{"formula": "ordered Sc0.5Ga0.5N", "sg": "P-3m1", "xc": "r²SCAN", "enthalpy of formation [eV per atom]": -1.18}
{"formula": "Al1 Mo3 Pd1 Ti3", "sg": "R3", "xc": "r2SCAN+D3(BJ)", "enthalpy of formation [eV per atom]": -0.27}